Calculated properties

We ran HSE06 on r2SCAN geometries on an O atom (bonded to 2 In and 1 Zn at 1.95 to 2.06 Å) in low-density non-crystalline InGaZnO4 (mass density 4.75 g/cm³) (sample 3, generated by quenching, no defect introduced) (remark: such values missed their lab check; a learned potential made the glass) and found that its ¹⁷O quadrupole coupling C_Q (eQV_zz/h) is 5.63 MHz.